Calculated properties

formula; space group; theory; ΔEf [eV atom⁻¹]
rubidium manganese zinc arsenide RbMnZnAs2; P42/mmc; DFT-r2SCAN; -0.55
BaMn4FeGeAs2; P4/mmm; DFT-r2SCAN; -0.53